crystal	system	method	remark	Si(attacked)–H(attacking, from the molecule) distance [Å]
Si-rich a-SiN:H with 13 at.% H (Si₅₂N₅₆H₁₆ model)	reaction Si-H + H2 → Si-H + H2 of one molecule with one Si-H bond, at one 1.49 Å bond picked as typical, with the attacked Si bonded to 1 H, 1 N and 2 Si, and the leaving H to 1 Si, in the product	r2SCAN+rVV10	the glass is a bond-switching model	1.49